the In2AlSb3 (100) surface (I-4m2) (slab thickness = 9.2 Å) was studied in LDA (remark: doubtful: it includes the strain energy of another functional's geometry), where its surface energy σ equals 0.59 J/m^2.
the HfPtSi (001) surface (Pnma) (slab thickness = 15.1 Å) was studied in PBE, where its surface energy σ equals 2.34 J/m^2.
Within PET-OMAD-S (machine-learned potential), the RuIrSi2 (110) surface (P4/mmm) (slab thickness = 10.5 Å) is found to have a surface energy σ of 0.96 J/m^2.
Within PBE, the TiNiSi2 (100) surface (Pmn2_1) (slab thickness = 7.6 Å) is found to have a surface energy σ of 1.35 J/m^2.
the ordered Cs0.5Na0.5Au (110) surface (P4/mmm) (slab thickness = 5.6 Å) was studied in PBE, where its surface energy σ equals 0.15 J/m^2.
Within PET-OMAD-S (machine-learned potential), the (010) surface of Ta2O5 (Pmmn) (6.6 Å film) (remark: doubtful) is found to have a surface energy σ of 0.78 J/m^2.
the w-boron nitride (11-20) surface (slab thickness = 7.7 Å) was studied in PBEsol (remark: doubtful: it includes the strain energy of another functional's geometry), where its surface energy σ equals 2.51 J/m^2.
Within PBE, the 1T-Li2MnO2 (0001) surface (slab thickness = 15.7 Å) (remark: doubtful: it includes the strain energy of another functional's geometry) is found to have a surface energy σ of 0.36 J/m^2.
The (110) surface of TaVC2 (P4/mmm) (6.5 Å film) was studied in PW91 (remark: doubtful: it includes the strain energy of another functional's geometry), where its surface energy σ equals 1.45 J/m^2.
the body-centered cubic lithium (110) surface (slab thickness = 12.1 Å) was studied in r2SCAN, where its surface energy σ equals 0.50 J/m^2.
the Cu2As (100) surface (P4/nmm) (slab thickness = 9.4 Å) was studied in MACE-MPA-0 (machine-learned potential), where its surface energy σ equals 0.73 J/m^2.
Within PBE, the Fe2CuNi (110) surface (P4/mmm) (slab thickness = 3.6 Å) is found to have a surface energy σ of 2.01 J/m^2.
the ordered Mg0.2Cd0.8Se0.6Te0.4 (11-20) surface (R3m) (slab thickness = 8.8 Å) was studied in PBEsol, where its surface energy σ equals 0.30 J/m^2.
Within PET-MAD-S 1.6 (machine-learned potential), the ordered Al0.5Ga0.5N (11-20) surface (P3m1) (slab thickness = 4.7 Å) is found to have a surface energy σ of 2.24 J/m^2.
The (001) surface of Ta3Ge2Si4 (C222) (13.3 Å film) was studied in PET-OMat-S (machine-learned potential), where its surface energy σ equals 2.07 J/m^2.
Within SCAN, the Al6As5P (10-10) surface (P31m) (slab thickness = 6.0 Å) (remark: doubtful: it includes the strain energy of another functional's geometry) is found to have a surface energy σ of 0.87 J/m^2.
Within r2SCAN, the CaAlAs (11-20) surface (P3m1) (slab thickness = 4.0 Å) (remark: doubtful: it includes the strain energy of another functional's geometry) is found to have a surface energy σ of 0.76 J/m^2.
The (11-20) surface of InAlO3 (R3c) (10.4 Å film) was studied in PBE, where its surface energy σ equals 1.19 J/m^2.
The (11-20) surface of wurtzite InN (P63mc) (5.3 Å film) was studied in PBE (remark: doubtful: it includes the strain energy of another functional's geometry), where its surface energy σ equals 1.32 J/m^2.
Within r2SCAN, the Pb3Sn2S5 (010) surface (C2/m) (slab thickness = 11.7 Å) is found to have a surface energy σ of 0.07 J/m^2.
the ordered ZnSe0.5Te0.5 (11-20) surface (P3m1) (slab thickness = 6.3 Å) was studied in SevenNet-0 (machine-learned potential), where its surface energy σ equals 0.20 J/m^2.
Within PBE, the (100) surface of TiBrCl (P4/nmm) (6.9 Å film) is found to have a surface energy σ of 0.18 J/m^2.
The (100) surface of Fe2CoNi3 (C2) (6.1 Å film) was studied in PBE, where its surface energy σ equals 2.03 J/m^2.
The (0001) surface of Mg2Pt3O8 (R-3m) (9.7 Å film) was studied in SevenNet-l3i5 (machine-learned potential), where its surface energy σ equals 0.54 J/m^2.
Within LAK, the ordered Cd0.5Hg0.5Te (11-20) surface (P3m1) (slab thickness = 9.2 Å) (remark: doubtful: it includes the strain energy of another functional's geometry) is found to have a surface energy σ of 0.18 J/m^2.
the Fe4Co (001) surface (I4/mmm) (slab thickness = 7.0 Å) was studied in WC (remark: doubtful: it includes the strain energy of another functional's geometry), where its surface energy σ equals 3.02 J/m^2.
Within r2SCAN, the Zn6SeTe5 (100) surface (C2) (slab thickness = 12.7 Å) (remark: doubtful: it includes the strain energy of another functional's geometry) is found to have a surface energy σ of 0.31 J/m^2.
Within PBE, the ordered Sn0.5Si0.5O2 (100) surface (P-42_1m) (slab thickness = 9.1 Å) is found to have a surface energy σ of 0.75 J/m^2.
Within PBEsol, a (100) slab of Y2O2Te (yttrium oxytelluride) (I4/mmm) (slab thickness = 7.8 Å) is found to have a surface energy σ of 1.16 J/m^2.
Within PBEsol, the Zr3CN2 (010) surface (Immm) (slab thickness = 4.6 Å) is found to have a surface energy σ of 1.77 J/m^2.
Within non-SCC DFTB (tight binding), the (110) surface of orthorhombic tridymite (SiO2) (C2221) (4.3 Å film) is found to have a surface energy σ of 0.71 J/m^2. Experiment gives SiO2 (amorphous) a mean surface energy of 0.26 J/m² (296 K, total surface energy, anhydrous, heat of solution).
Within RPBE, the ordered Ge0.5Si0.5O2 (001) surface (P2_1) (slab thickness = 7.0 Å) (remark: doubtful: it includes the strain energy of another functional's geometry) is found to have a surface energy σ of 1.33 J/m^2.